DFT results

amorphous InGaZnO4 of low density (5.24 g/cm³), In atom (bonded to 5 O; 3.73 Å from the defect) at an O vacancy holding one H (charge +1; as H on metal; the missing O was bonded to 2 Ga and 1 Zn; nearest metals Ga at 1.8 Å, Ga at 2.1 Å, Zn at 2.7 Å, In at 3.6 Å and In at 3.9 Å); HSE06 on r²SCAN geometries (remark: such values missed their lab check, which had only other elements; a learned potential made the glass); ¹¹⁵In quadrupolar coupling constant C_Q: 208 MHz
amorphous phase of In-Ga-Zn-O with 10:1:1 cation stoichiometry, In atom (with a share of the trapped electrons; neighbours O at 2.12, 2.16, 2.18, 2.25 and 2.48 Å; nearest metal In at 2.74 Å; 5.03 Å from the defect) at interstitial H (charge -1; as a hydroxyl; nearest metals In at 2.6 Å, Zn at 2.6 Å, In at 2.7 Å, In at 2.8 Å and Zn at 2.9 Å); HSE06 on r²SCAN geometries (remark: such values missed their lab check, which had only other elements; a learned potential made the glass; it may ionize in a larger cell; metals trap two of the electrons, and in HSE06 such forms are almost never as stable as charge +1); ¹¹⁵In quadrupolar coupling constant C_Q: -196 MHz; EFG asymmetry parameter η: 0.76
amorphous phase of In-Ga-Zn-O with 4:2:3 cation stoichiometry, In atom (bonded to 5 O at 2.09 to 2.18 Å), defect-free, quenched sample 3; r²SCAN with semicore states (remark: such values missed their lab check, which had only other elements; a learned potential made the glass); ¹¹⁵In quadrupolar coupling constant C_Q: 254 MHz
amorphous phase of In-Ga-Zn-O with 2:1:1 cation stoichiometry, In atom (bonded to 5 O; 2.94 Å from the defect) at an O vacancy holding two H (charge +2; as one H on metal and a hydroxyl; the missing O was bonded to 2 Ga and 1 Zn; nearest metals Ga at 1.8 Å, Ga at 1.9 Å, Zn at 2.1 Å, Ga at 2.5 Å and Ga at 3.7 Å); HSE06 on r²SCAN geometries (remark: such values missed their lab check, which had only other elements; a learned potential made the glass); ¹¹⁵In quadrupolar coupling constant C_Q: 215 MHz